DFT results

| crystal | system | functional | remark | thermodynamic threshold energy at 0 K [eV] |
|---|---|---|---|---|
| the gas-phase dissociative ionization e⁻ + ZnMe2(NCMe) → ZnMe(NCMe) + CH3⁺ + 2 e⁻ | NCMe: acetonitrile | PBE0-D3(BJ)//ωB97X-D3(BJ) | not checked against measurements | 12.90 |
| reaction C2F3(g) + e⁻ → C2F2⁺(g) + F(g) + 2e⁻ | parent molecule: trifluorovinyl radical | CCSD(T)//ωB97X-D3(BJ) | not checked against measurements | 14.24 |
| gas-phase reaction e + ZrF3(OH) → ZrF2(OH) + F⁺ + 2e | - | ωB97M-V//ωB97X-D3(BJ) | not checked against measurements | 24.14 |
| gas-phase dissociative ionization e⁻ + GeH(OMe)3 → Ge(OMe)3 + H⁺ + 2 e⁻ | - | PBE0-D3(BJ)//ωB97X-D3(BJ) | not checked against measurements | 16.95 |
| gas-phase dissociative electron attachment e⁻ + InH(OEt) → In(OEt)⁻ + H | - | ωB97M-V//ωB97X-D3(BJ) | not checked against measurements | 0.76 |
| reaction SOCl(g) + e⁻ → SCl⁺(g) + O(g) + 2e⁻ | - | B2GP-PLYP-D3(BJ)//ωB97X-D3(BJ) | not checked against measurements | 14.21 |
| gas-phase dissociative ionization e⁻ + W(CO)4(CNMe) → W(CO)3(CNMe) + CO⁺ + 2 e⁻ | CNMe: methyl isocyanide | PBE0-D3(BJ)//ωB97X-D3(BJ) | not checked against measurements | 16.01 |
| BI2 + F⁻ channel of DEA to gaseous BFI2 | - | r2SCAN-D4//ωB97X-D3(BJ) | not checked against measurements | 3.44 |
| dissociative ionization of gaseous Ru(OH)4 by electron impact to give Ru(OH)3 + OH⁺ + 2 e⁻ | - | CCSD(T)//ωB97X-D3(BJ) | not checked against measurements | 15.85 |
| gas-phase dissociative electron attachment e⁻ + Al(EtCp) → Al + EtCp⁻ | - | CCSD(T)//ωB97X-D3(BJ) | not checked against measurements | 2.22 |
| reaction BHI2(g) + e⁻ → BI2⁺(g) + H(g) + 2e⁻ | - | CCSD(T)//ωB97X-D3(BJ) | not checked against measurements | 11.08 |
| gas-phase dissociative electron attachment e⁻ + (SiMeCl2)2 → CH3SiCl2SiCl2CH2⁻ + H | parent molecule: 1,1,2,2-tetrachloro-1,2-dimethyldisilane | ωB97M-V//ωB97X-D3(BJ) | not checked against measurements | 2.03 |
| electron-induced heterolytic cleavage SiH(NH2) → Si(NH2)⁺ + H⁻ in the gas phase | - | ωB97M-V//ωB97X-D3(BJ) | not checked against measurements | 9.11 |
| the gas-phase dissociative ionization e⁻ + GeCl2(SMe2) → GeCl2 + Me2S⁺ + 2 e⁻ | - | ωB97M-V//ωB97X-D3(BJ) | not checked against measurements | 9.35 |
| gas-phase dipolar dissociation e⁻ + Mo(C2H4)(CO)3 → Mo(CO)3⁻ + C2H4⁺ + e⁻ | - | r2SCAN-D4//ωB97X-D3(BJ) | not checked against measurements | 10.16 |
| electron-induced heterolytic cleavage HfCl(OH) → Hf(OH)⁺ + Cl⁻ in the gas phase | - | B2GP-PLYP-D3(BJ)//ωB97X-D3(BJ) | not checked against measurements; the spin-orbit correction may lower a closed shell slightly too much | 8.17 |
| the gas-phase dissociative ionization e⁻ + HfF4(thf) → HfF4 + THF⁺ + 2 e⁻ | thf: tetrahydrofuran | PBE0-D3(BJ)//ωB97X-D3(BJ) | not checked against measurements | 10.01 |
| FeCl(CO) + Cl⁻ channel of DEA to gaseous FeCl2(CO) | - | B2GP-PLYP-D3(BJ)//ωB97X-D3(BJ) | not checked against measurements; spin-contaminated | 0.30 |
| the gas-phase dissociative electron attachment e⁻ + ZnEt(SMe) → ZnEt + SMe⁻ | - | CCSD(T)//ωB97X-D3(BJ) | not checked against measurements | 1.62 |
| gas-phase dissociative ionization e⁻ + MgCl(NEt2) → Mg(NEt2) + Cl⁺ + 2 e⁻ | - | ωB97M-V//ωB97X-D3(BJ) | not checked against measurements | 18.01 |
| gas-phase dissociative electron attachment e⁻ + Hf(NMe2)2(OH)2 → Hf(NMe2)(OH)2⁻ + NMe2 | - | r2SCAN-D4//ωB97X-D3(BJ) | not checked against measurements | 3.44 |
| gas-phase dissociative electron attachment e⁻ + NiCp(OH) → Ni(OH) + Cp⁻ | - | PBE0-D3(BJ)//ωB97X-D3(BJ) | not checked against measurements | 1.75 |
| electron-induced heterolytic cleavage TaClBr3 → TaClBr2⁺ + Br⁻ in the gas phase | - | PBE0-D3(BJ)//ωB97X-D3(BJ) | not checked against measurements | 7.88 |
| the gas-phase dissociative ionization e⁻ + CoCp(CO)(NH3) → CoCp(NH3) + CO⁺ + 2 e⁻ | - | B2GP-PLYP-D3(BJ)//ωB97X-D3(BJ) | not checked against measurements; the double hybrid and the other functionals disagree; a ground state's spin is unsure; spin-contaminated | 14.57 |